First-principles data

Na2PSe3 [Cmce], Si substituting for P, 1 in 4 / HSE06 / theoretical widest gap near the Fermi level: 2.756 eV / theoretical gap between filled and empty levels: 0.000 eV
Ge4HfSnO8 [P2/m] / EV93 / theoretical widest gap near the Fermi level: 1.941 eV / theoretical gap between filled and empty levels: 1.941 eV
AlB2P3 [Pmm2], neutral B vacancy (site 3 of 3), 48-atom cell / HSE06 / theoretical widest gap near the Fermi level: 0.694 eV / theoretical gap between filled and empty levels: 0.000 eV
PbZrO3 [Imma], Nb substituting for Zr, 1 in 6 / PBEsol / theoretical widest gap near the Fermi level: 2.110 eV / theoretical gap between filled and empty levels: 0.000 eV